compound & system & method & remark & result \\
\hline
clean Ru(0001) & tricarbonyl(trimethylenemethane)ruthenium adsorbed on a full inhibitor layer of 1-octanethiol (bound by OctSH → C8H17S* + ½ H2; 5.7 per nm²), less one molecule per cell,, 1.57 nm² cell & r2SCAN+rVV10 & the reference layer relaxed to a lower form & shortest carbon–hydrogen distance, from the molecule to an inhibitor 2.72 Å; elevation of the precursor's Ru above the highest non-hydrogen atom of the undisturbed layer 3.1 Å; net Bader charge of the adsorbed molecule -0.01 e \\
clean TiN(100) & bis(ethylcyclopentadienyl)ruthenium adsorbed on a full inhibitor layer of pentanenitrile (bound by BuCN → C5H8N* + ½ H2; 2.8 per nm²), 1.78 nm² cell & optB88-vdW//r2SCAN+rVV10 & not checked against measurements & non-dissociative adsorption energy (negative if bound) -1.09 eV \\